PBEsol on HSE06 geometries run on wurtzite GaN (space group P63mc), Pd on Ga's site, charge +1, spin 1, about C3v symmetry, nucleus: Ga with 4 N at 1.93 to 2.00 Å, 3.23 Å from the atom with the most spin, mean of 3 alike (remark: the isotropic part lacks core polarization) finished: isotropic ⁶⁹Ga hyperfine coupling a = 8.16 MHz, axial ⁶⁹Ga hyperfine coupling b (A∥ = a + 2b) = 1.68 MHz